DFT results

formula; symmetry; case; functional; remark; enthalpy of formation [eV/atom]; measured
α-quartz GeO₂; -; -; SevenNet-0 (machine-learned potential); -; -1.7; formation enthalpy = -132.6 kcal/mol (hexagonal)
At₂Cd; No. 166; -; r2SCAN+rVV10; -; -0.8; -
InMnI₃ (indium manganese iodide); No. 12; -; DFT (r2SCAN); "not the ground state; doubtful: it includes the strain energy of another functional's geometry"; -0.8; -
Ta₂TiPt₂Se₁₀ (tantalum titanium platinum selenide); No. 8; two-dimensional structure, 1-layer slab; rVV10; -; -0.5; -
HfSe₃ (hafnium selenide); No. 11; -; r2SCAN+D3(BJ); -; -1.2; -
Zr₃GaO (zirconium gallium oxide); No. 63; -; DFT (r2SCAN); -; -1.5; -
Sr4HgPb2; R-3m; -; vdW-DF2; doubtful: it includes the strain energy of another functional's geometry; -0.6; -
ordered Ta₂Se₀.₅S₀.₅; No. 74; -; r2SCAN+D3(BJ); -; -0.6; -
TiWO₃ (titanium tungsten oxide); No. 12; -; DFT (r2SCAN); -; -2.3; -
Sn2Si5; C2/m; -; PET-MAD-S 1.6 (machine-learned potential); -; 0.1; -
ordered ScTe₀.₅Se₀.₅; No. 194; -; hybrid DFT (HSE06); doubtful: it includes the strain energy of another functional's geometry; -1.6; -
Ge₂Na₂O₇Zr; No. 2; -; hybrid DFT (HSE06); -; -2.3; -
CaPdSnGe (calcium palladium tin germanide); No. 36; -; SOGGA; doubtful: it includes the strain energy of another functional's geometry; -0.7; -
AgGaSTe; No. 24; -; DFT (LDA); doubtful: it includes the strain energy of another functional's geometry; -0.3; -
V₃Mo₄ intermetallic; No. 139; -; hybrid DFT (HSE06); doubtful: it includes the strain energy of another functional's geometry; -0.1; -
ScMnSi (scandium manganese silicide); No. 62; -; DFT (PBEsol); -; -0.6; -